Compound  Symmetry  Functional  Calculated band gap [eV]  expt.
RbNiAs  C2/m  r²SCAN  0.0  -
defect chalcopyrite ZnGa2Te4  I-4, no. 82  HSE06  1.9  band gap 1.35 eV (defect chalcopyrite, 298 K, structure uncertain)
monoclinic Gd2PtGe2  C2/m, no. 12  r²SCAN  0.0  -
Cd3Te2Se  Cc  HSE06  1.4  -
gamma-TiAl  P4/mmm, no. 123  r²SCAN  0.0  TiAl (phase not stated): band gap 0 eV (metallic, no gap)
cubic Cd3ZnSe4  P-43m, no. 215  G0W0 with spin-orbit coupling  1.8  -
Ga2SnSiS6  Fdd2  r²SCAN+rVV10  1.8  -
tetragonal CuCrTeO6  P42nm, no. 102  HSE06  0.9  -
monoclinic CaY2Te4  P2/m, no. 10  evGW0  2.0  -
cubic SrCu3Mn4O12  Im-3, no. 204  r²SCAN+U  0.5  -
monoclinic RbLiZn3O4  Cm, no. 8  HSE06  3.4  -
monoclinic Cu2SiSe3  Cc, no. 9  r²SCAN  0.7  -
orthorhombic Y2Ir2Si  Immm, no. 71  r²SCAN  0.0  -
orthorhombic Cd2ZnTe2Se  Cmc21, no. 36  HSE06  1.7  -
cubic LuInF6  Fm-3m, no. 225  r²SCAN0  9.3  -
cryolite-type Na3ScCl6  -  HSE06  5.6  -